First-principles data

| Formula | Symmetry | System | Functional | Remark | Result |
|---|---|---|---|---|---|
| TaReSi4 | P-1, No. 2 | - | PET-OMAD-S (machine-learned potential) | - | cell volume per atom 14 Å³/atom |
| In3GaSe3S | P3m1, No. 156 | substitutional Br impurity at the Se site (site 2 of 3), ε_biaxial = -1.5%, strain plane (0001) in the ordered-cell basis, doping level 1/12 | PBE+D3(BJ) | - | unit-cell parameter a 3.867 Å; c-axis lattice parameter 16.69 Å; ⟨d⟩ from the doped site to its 3 NNs 2.718 Å; change in average atomic volume 0.066 % |
| Li2SrHfGe2 | P-62m, No. 189 | substitutional Bi impurity at the Ge site (next to 6 Li), site fraction 1/12 | DFT (PBE) | - | unit-cell parameter a 6.929 Å; c-axis lattice parameter 8.972 Å; ⟨d⟩ from the doped site to its 6 NNs 2.802 Å; change in average atomic volume 1.308 % |
| CdHfO3 | Cm, No. 8 | neutral missing O atom (site 3 of 6), supercell of 30 atoms | DFT (PBE) | - | calculated widest band gap in the vicinity of the Fermi level 1.117 eV; calculated gap between the highest occupied and lowest unoccupied levels 1.117 eV |
| WMoSi4 | C2/m | (110) surface, 5.9 Å film | DFT (PBEsol) | - | N(E) within ~0.2 eV of E_F 0.623 states/eV per atom |
| AlIn2P2As | Cm, No. 8 | - | PET-MAD-S 1.6+D3(BJ) (machine-learned potential) | - | enthalpy of formation -0.4 eV atom⁻¹ |
| CuSnO2 | P4mm, No. 99 | ultrathin sheet, 1 ML | DFT-LDA | doubtful | N(E) within ~0.2 eV of E_F 0.260 states/eV per atom |
| hexagonal-diamond Ge | - | (11-20)-oriented surface, hydrogen-terminated film, 12.0 Å thick | HSE06 hybrid DFT | - | calculated minimum direct energy gap 1.636 eV |